HISS+SOC gives a SrAg2GeS4(001) slab in I222 (7.6 Å film) an electron affinity χ of 3.26 eV. DFT-r2SCAN predicts that a KNaCdSnS4(100) slab in I-4 (13.9 Å film) has an electron affinity χ of 3.93 eV. DFT (LDA) predicts that a Na2ScO6I(11-20) slab in R-3 (8.2 Å film) has an electron affinity χ of 5.83 eV. rVV10 gives a sheet of La2GeI2 in R-3m (3 layers) an electron affinity χ of 4.57 eV. DFT-PBEsol gives the (100) surface of NaPrTiO4 in P4/nmm (3.7 Å film) an electron affinity χ of 2.67 eV. HSE12s gives a 2D sheet of HfSeTe (remark: doubtful) an electron affinity χ of 4.79 eV. DFT-r2SCAN gives a La2SnSe5(100) slab in Pbam (4.0 Å film) an electron affinity χ of 5.03 eV. HSE06+D3(BJ) gives a 2D sheet of WMo2S6 in Cm (2 layers) (remark: doubtful) an electron affinity χ of 4.24 eV. TASK predicts that a silver indium telluride(010) slab in Pna21 (13.6 Å film) has an electron affinity χ of 3.64 eV. DFT-HSE06 gives the (110) surface of Ca3Al2Ge4 in C2/m (3.8 Å film) an electron affinity χ of 2.90 eV. HISS gives a thin (11-20)-oriented layer of RbScS2 (about 10 Å thick, with Na for the outermost Rb) an electron affinity χ of 2.70 eV. r2SCAN+D3(BJ)-ATM predicts that a Rb2PdF6(111) slab in Fm-3m (19.8 Å film) has an electron affinity χ of 4.60 eV.